Computed values

With r2SCAN+rVV10, we obtain for MnPTe3 (C2/m) a density of states within about 0.2 eV of the Fermi level of 0.400 states/eV per atom and a largest spin moment on one atom of 3.324 μB.
With BLYP, we obtain for Ni2AuSb (Fm-3m) a density of states within about 0.2 eV of the Fermi level of 0.604 states/eV per atom and a mean Fermi velocity of 4.997 10⁵ m/s.